First-principles data

When double perovskite CaBa₂TeO₆ is calculated with r2SCAN+SOC (remark: doubtful), the hole mass (harmonic mean over directions) is 1.602 m_e.

We ran PBEsol on Rh₃Mo₂ (P3̄m1) (at 15 GPa) and found that its change in volume is -4.743 %.

We ran PBE+D3(BJ) on ordered GaTe₀.₂₅Se₀.₇₅ (P3m1) (+1% uniaxial strain along [0001], other dimensions held) (remark: without LO-TO splitting) and found that its highest zone-center phonon frequency is 295 cm⁻¹.

We ran PBE on Ti₂LaCaO₆ (Fm3̄m) and found that its formation energy is -3.2 eV per atom.

When α-quartz GeO₂ (+1% biaxial strain in the (0001) plane) is calculated with HSE06@PBE, the calculated smallest direct gap is 5.343 eV. In experiments on unstrained GeO2 (hexagonal, quartz type, P3121), the band gap is 6.6 eV.

We ran PBE on NbTaLi₂S₆ (R3) (+1% biaxial strain in the (0001) plane) (remark: doubtful) and found that its static dielectric constant is 78.

We ran LAK on CuBF₄ (Cmcm) (on the lattice of NaBF4) and found that its mean electron effective mass is 0.65 electron masses.

We ran GW (G0W0@PBEsol) on Ga2AlP3 (I-4m2) (+1% uniaxial strain along [100]) and found that its calculated band gap is 2.1 eV.

When WO3 (Pm-3m) (on the lattice of ReO3) is calculated with PBE (remark: without LO-TO splitting), the highest zone-center phonon frequency is 613 cm⁻¹.

We ran PBE on a two-dimensional structure of ordered W₀.₅Mo₀.₅S₂ (-1% biaxial strain in its plane) and found that its electron affinity is 4.0 eV.

When Sb₂S₃ (R3̄m) (-1% biaxial strain in the (0001) plane) is calculated with PBE+D3(BJ), the lattice constant a is 3.840 Å, the lattice constant c is 27.45 Å, the density is 4.828 g/cm³, the mean distance to the nearest neighbour is 2.696 Å, the shortest distance from Sb to its first shell of neighbours is 2.655 Å and the longest distance from Sb to its first shell of neighbours is 2.861 Å. In the lab, unstrained Sb2S3 (Pnma) shows a density of 4.64 g/cm³ (288 to 298 K).

We ran rev-vdW-DF2 on ordered Sn₀.₂₅Ge₀.₇₅Te (Pm) and found that its volume is 29 Å³ per atom.

We ran HSE06 on SnSi2 (I-4m2) and found that its calculated band gap is 0.9 eV.

When LaPd2Ge2 (I4/mmm) is calculated with WC, the density of states within about 0.2 eV of the Fermi level is 0.560 states/eV per atom.

When ordered Zr₀.₂₅Ti₀.₇₅Si (Pm) is calculated with r2SCAN, the lattice constant a is 5.085 Å, the lattice constant b is 3.675 Å, the lattice constant c is 6.653 Å, the density is 4.637 g/cm³, the mean distance to the nearest neighbour is 2.507 Å and the β of the conventional cell is 90.64 °.

We ran PBEsol on BiPbLi (F4̄3m) and found that its lowest optical phonon at the zone centre (negative if imaginary) is 93.27 cm⁻¹.